- SiH2I2 adsorbed on fluorinated monoclinic ZrO2(-111), with 18.0 F per nm², coverage 0.75 per nm², intact: r²SCAN+rVV10 (remark: the surface is metastable, as it has a lower form) min. nonbonded d(I···Zr), I in adsorbate, Zr in surface 4.00 angstrom, largest change in I-Si bond length on adsorption 0.022 angstrom, largest change in Si-H bond length on adsorption -0.002 angstrom